First-principles data

| compound | case | theory | remark | net s spin on the atom (in its PAW sphere) [electrons] | net p spin on the atom (in its PAW sphere) [electrons] | net d spin on the atom (in its PAW sphere) [electrons] |
|---|---|---|---|---|---|---|
| a-InGaZnO4 (low density, 5.53 g/cc) | Zn atom (neighbours O at 1.94, 1.99, 2.04 and 2.35 Å; nearest metal Ga at 2.96 Å; 6.34 Å from the defect) at an O vacancy holding one H (charge 0; as H on metal; the missing O was bonded to 1 In, 2 Ga and 1 Zn; nearest metals Ga at 1.8 Å, In at 2.5 Å, Ga at 2.6 Å, Zn at 2.6 Å and Zn at 3.3 Å) | LAK on r2SCAN geometries | a learned potential made the glass; it may ionize in a larger cell; this form is never the stable one in HSE06 | 0.004 | 0.000 | 0.001 |